r2SCAN ΔSCF on r2SCAN+rVV10 geometries predicts that a surface O atom (bonded to 4 Zr; 2.6 Å below the surface's top heavy atom; one of 8 alike) of hydroxylated m-ZrO2(001) at a bridging OH coverage of 7.5 nm⁻² (remark: its lab check passed, but had no case like this) has a core-level O 1s binding energy (from the vacuum level, calibrated to one measured line) of 535.42 eV, a core-level O 1s binding-energy shift (relative to the substrate's own line) of 0.39 eV, an initial-state part of the O 1s shift (relative to the substrate's own line) of 0.25 eV and a final-state (screening) part of the O 1s shift (relative to the substrate's own line) of 0.14 eV. DD-PBE0 on HSE06 geometries gives the F_i defect in InGaZnO4 in P2/m, no. 10 (Ga and Zn ordered in rows, charge 0, spin 1/2, about Cs symmetry, nucleus: Ga with 5 O at 1.94 to 2.11 Å and 1 F at 2.03 Å, 4.26 Å from the atom with the most spin) (remark: the isotropic part lacks core polarization) an isotropic ⁶⁹Ga hyperfine coupling a of -7.69 MHz and an axial ⁶⁹Ga hyperfine coupling b (A∥ = a + 2b) of 0.45 MHz.